Calculated properties

DFT-PBEsol run on Si₂GeC in Cm, +1% uniaxial strain along [010] finished: density of states within about 0.2 eV of the Fermi level = 0.151 states/eV per atom, energy relative to the unstrained cell = 0.477 meV/atom, uniaxial stress, positive in tension = 1.134 GPa
DFT (LDA) run on Pd3AlPb2Br2 in Imm2, at 1.5 GPa finished: density of states within about 0.2 eV of the Fermi level = 0.345 states/eV per atom
DFT-PBE run on In₅AuNi₂Pd₂ in Pm (remark: doubtful) finished: density of states within about 0.2 eV of the Fermi level = 0.404 states/eV per atom
DFT-PBE run on Sn2AuIn in Fm-3m (remark: doubtful) finished: density of states within about 0.2 eV of the Fermi level = 0.424 states/eV per atom, mean Fermi velocity = 7.476 10⁵ m/s
WC run on CdKI₃ in Pm3̄m finished: density of states within about 0.2 eV of the Fermi level = 0.356 states/eV per atom
WC run on β-AlCo finished: density of states within about 0.2 eV of the Fermi level = 0.446 states/eV per atom, mean Fermi velocity = 3.136 10⁵ m/s
PW91 run on B₂NAs in R3m finished: density of states within about 0.2 eV of the Fermi level = 0.023 states/eV per atom
DFT-PBEsol run on TiNbGe2 in Cmmm, -0.5% biaxial strain in the (001) plane finished: density of states within about 0.2 eV of the Fermi level = 0.532 states/eV per atom, mean Fermi velocity = 4.223 10⁵ m/s, energy relative to the unstrained cell = 0.387 meV/atom, mean in-plane stress, positive in tension = -0.887 GPa
WC run on Nb₂Ta₂HfC₅ in R3̄m, -3% biaxial strain in the (0001) plane finished: density of states within about 0.2 eV of the Fermi level = 0.299 states/eV per atom
DFT-PBEsol run on Ga₂InBAs₄ in P3m1 finished: density of states within about 0.2 eV of the Fermi level = 0.069 states/eV per atom
DFT-PBEsol run on LaLi₃ in P4/mmm finished: density of states within about 0.2 eV of the Fermi level = 1.524 states/eV per atom, mean Fermi velocity = 1.940 10⁵ m/s, energy relative to the Fm-3m structure = 73.76 meV/atom
PBE+D3 run on BiHgCdF in P6̄m2 finished: density of states within about 0.2 eV of the Fermi level = 0.237 states/eV per atom, mean Fermi velocity = 5.977 10⁵ m/s
DFT-PBE run on SnGe₂Si₂ in R3m, -1.2% biaxial strain in the (0001) plane finished: density of states within about 0.2 eV of the Fermi level = 0.180 states/eV per atom, energy relative to the unstrained cell = 2.980 meV/atom, mean in-plane stress, positive in tension = -1.505 GPa
DFT-PBE run on MoTiSi₄ in Amm2, +1.6% uniaxial strain along [100] finished: density of states within about 0.2 eV of the Fermi level = 0.611 states/eV per atom, energy relative to the unstrained cell = 2.207 meV/atom, uniaxial stress, positive in tension = 2.425 GPa
DFT-PBEsol run on PtCoFe₂ in Cmcm finished: density of states within about 0.2 eV of the Fermi level = 0.822 states/eV per atom, spin polarisation near the Fermi level = -52.84 %, largest spin moment on one atom = 2.672 μB
DFT (LDA) run on Cs in Im3̄m, +3% biaxial strain in the (111) plane, other dimensions held finished: density of states within about 0.2 eV of the Fermi level = 1.272 states/eV per atom, mean Fermi velocity = 5.433 10⁵ m/s